DFT results

InGaZnO4 in a low-density amorphous state at 5.24 g/cm³, Zn atom (bonded to 4 O; 3.24 Å from the defect) at an O vacancy holding one H (charge +1; as H on metal; the missing O was bonded to 2 In and 2 Zn; nearest metals In at 2.2 Å, Zn at 2.3 Å, Zn at 3.2 Å, In at 3.3 Å and Ga at 3.5 Å) | r2SCAN meta-GGA (remark: not checked against measurements; a learned potential made the glass; includes a lasting rearrangement of the glass; without the cell's charged background, about 0.2 eV higher per unit of positive charge; with the core hole its sign may differ) | initial-state Zn 1s binding-energy shift (relative to its element's mean in the defect-free film): 0.22 eV | initial-state Zn 1s binding-energy shift (relative to the same atom without the defect): 0.57 eV
amorphous In-Ga-Zn oxide (In:Ga:Zn = 5:1:3), Zn atom (bonded to 4 O; 3.63 Å from the defect) at an O vacancy holding one H (charge +1; as H on metal; the missing O was bonded to 2 In, 1 Ga and 1 Zn; nearest metals Ga at 2.0 Å, In at 2.3 Å, In at 2.5 Å, Zn at 2.5 Å and In at 3.4 Å) | r2SCAN meta-GGA (remark: not checked against measurements; a learned potential made the glass; without the cell's charged background, about 0.2 eV higher per unit of positive charge; with the core hole its sign may differ) | initial-state Zn 1s binding-energy shift (relative to its element's mean in the defect-free film): 0.04 eV | initial-state Zn 1s binding-energy shift (relative to the same atom without the defect): 0.02 eV
amorphous In-Ga-Zn-O (In:Ga:Zn = 5:1:6), Zn atom (bonded to 4 O; 3.81 Å from the defect) at an O vacancy holding one H (charge +1; as H on metal; the missing O was bonded to 2 In and 2 Zn; nearest metals Zn at 2.0 Å, In at 2.3 Å, Zn at 2.4 Å, In at 2.5 Å and Zn at 2.9 Å) | r2SCAN meta-GGA (remark: not checked against measurements; a learned potential made the glass; without the cell's charged background, about 0.2 eV higher per unit of positive charge; with the core hole its sign may differ) | initial-state Zn 1s binding-energy shift (relative to its element's mean in the defect-free film): 0.12 eV | initial-state Zn 1s binding-energy shift (relative to the same atom without the defect): 0.07 eV
amorphous indium zinc oxide with an atomic In:Zn ratio of 2:1, Zn atom (bonded to 5 O; 2.50 Å from the defect) at interstitial H (charge -1; as a hydroxyl; nearest metals Zn at 2.3 Å, Zn at 2.5 Å, In at 2.7 Å, In at 2.9 Å and In at 2.9 Å) | r2SCAN meta-GGA (remark: not checked against measurements; a learned potential made the glass; it may ionize in a larger cell; metals trap two of the electrons, and in HSE06 such forms are almost never as stable as charge +1; includes a lasting rearrangement of the glass; without the cell's charged background, about 0.2 eV higher per unit of positive charge; with the core hole its sign may differ) | initial-state Zn 1s binding-energy shift (relative to its element's mean in the defect-free film): -0.32 eV | initial-state Zn 1s binding-energy shift (relative to the same atom without the defect): 0.15 eV